Computed values

[BEEF-vdW] CuAl8, (100)-oriented film, about 8 Å thick ({110} on the underlying cubic axes): density of states within about 0.2 eV of the Fermi energy = 0.354 states/eV per atom